Computed values

Na2InGaSe4 (I-4, no. 82), 1 GPa
functional: HSE06 hybrid DFT
theoretical band gap: 2.63 eV

GaGeO3 (P-31m, no. 162)
functional: r2SCAN meta-GGA
mean electron effective mass: 0.28 electron masses